First-principles data

Q: What does r2SCAN+rVV10 with PBEsol's Born charges and ε∞ give for the RP-type layered perovskite Sr2HfO4 ((001) epilayer, in-plane strain +2%, space group P42/ncm, Ruddlesden-Popper prototype axes a ≤ b, monodomain, strain clamped, T = 0 K) (remark: not checked against measurements)?
A: The mean zero-frequency dielectric permittivity ε(0) is 20.7, the out-of-plane static dielectric constant is 12.8, the static dielectric constant along a is 24.7, the total (electronic + ionic) dielectric constant along b is 24.7 and the c-axis static κ is 12.8.

Q: What does r2SCAN+rVV10 give for tetragonal P42/nmc ZrO2 with Ti substituting 18.8% of the cations (fully relaxed, single Zr26Ti6O64 SQS) (remark: this method missed its lab check; the tetragonal cell is distorted, and is tetragonal only on average)?
A: The tr(ε^S)/3 (static, relative) is 41.4, the smallest principal static relative permittivity, strain-clamped is 19.5, the intermediate principal static dielectric constant (strain-clamped) is 49.7 and the largest principal static εr at constant strain is 55.1.

Task: estimate the GGA-PBEsol result for P42/nmc tetragonal Hf0.5Zr0.5O2, Ba on 3.12% of cation sites, compensating O vacancies on 1.56% of O sites (epitaxial constraint: polar phase (111), biaxial strain -2%, orientation of lowest energy for this phase, 1 SQS, Zr16Hf15BaO63) (remark: the same calculation in r2SCAN+rVV10 missed its lab check; the tetragonal cell is distorted, and is tetragonal only on average).
Answer: tr(ε^S)/3 (static, relative) 29.3, out-of-plane static permittivity at fixed strain, fourfold axis about 55° from the film normal 28.2, smallest principal static relative permittivity, strain-clamped 19.8, intermediate principal static dielectric constant (strain-clamped) 29.9 and largest principal static εr at constant strain 38.2

Q: What does r2SCAN+rVV10 give for Ge-doped polar orthorhombic Hf0.5Zr0.5O2 (Pca2₁) with Ge on 6.25% of cation sites ((001) film, in-plane biaxial strain -3%, a single quasi-random Hf15Zr15Ge2O64 configuration) (remark: not checked against measurements)?
A: The tr(ε^S)/3 (static, relative) is 20.7, the static dielectric constant perpendicular to the film plane at constant strain is 22.8, the one third of the trace of the optical dielectric tensor is 4.90, the static k value along the long a-axis at fixed strain is 18.4, the εb at fixed strain (static) is 20.9 and the clamped static relative permittivity along the polar axis c is 22.8.